HSE06 hybrid DFT predicts that a neutral titanium vacancy in tetragonal TiCu4Te4 in I-42m (36-atom cell) (remark: doubtful: the moment doesn't fit the electron count, so bands are partly filled on this k-mesh) has a calculated largest gap near E_F of 0.745 eV, a calculated occupied-unoccupied gap of 0.000 eV, a net spin magnetization integrated over the cell of 1.512 Bohr magnetons and a maximum atom-resolved spin moment of 0.140 Bohr magnetons.
r2SCAN meta-GGA gives the (3 1 1) surface of cubic Tl3Ca in Pm-3m (7.2 Å film) an E_vac − E_F of 3.28 eV.